DFT results

According to DD-RSH-CAM, MgZnTe2 (space group Pmn2_1, no. 31) (uniaxial [100] strain of +3%, laterally clamped) has a calculated lowest direct band-gap energy E_dir of 2.675 eV.
According to RS-DDH, Li2Ga2O3Te (space group C2, no. 5) has a calculated lowest direct band-gap energy E_dir of 3.617 eV.
According to hybrid DFT (HSE06), BaO6 (space group C2/c, no. 15) (remark: doubtful) has a calculated lowest direct band-gap energy E_dir of 1.302 eV.
At the HSE06+D3(BJ) level, C14H4Te12 (space group P-1) shows a calculated lowest direct band-gap energy E_dir of 1.063 eV.
At the DFT (r2SCAN) level, AgGaTe2 (space group I-42d, no. 122) (-1% uniaxial deformation along [110]) shows a calculated lowest direct band-gap energy E_dir of 0.728 eV. In the lab, unstrained AgGaTe2 (chalcopyrite, I-42d) shows a band gap of 1.32 eV (300 K).
According to PBEsol+D3(BJ), Cd2SeTe (space group P-4m2, no. 115) (+3% uniaxial deformation along [100]) has a calculated lowest direct band-gap energy E_dir of 0.443 eV.
At the r2SCAN+D3(BJ) level, AsNO (space group I2_12_12_1, no. 24) shows a calculated lowest direct band-gap energy E_dir of 3.691 eV.
According to DFT (LDA), XeF2 (space group I4/mmm, no. 139) has a calculated lowest direct band-gap energy E_dir of 2.208 eV.